At the r2SCAN level, a Ga atom (bonded to 4 O; 3.35 Å from the defect) (the lower in coupling of 2 such) at interstitial H (charge -1; as H on metal; nearest metals Ga at 1.8 Å, In at 1.9 Å, Ga at 3.1 Å, Ga at 3.3 Å and Ga at 3.3 Å) in amorphous oxide with a metal composition of In:Ga:Zn = 1:3:2 (remark: such values missed their lab check; a learned potential made the glass; usually not the lowest form at this charge; includes a lasting rearrangement of the glass) shows a C_Q (e²qQ/h) of ⁷¹Ga of -15.8 MHz and a η (EFG) of 0.47.